Simulation summary

CaGa$_2$SiN$_4$ (I-42m) was studied in DFT (LDA) (remark: doubtful: it includes the strain energy of another functional's geometry), where its ΔH$_f$ equals -1.04 eV per atom.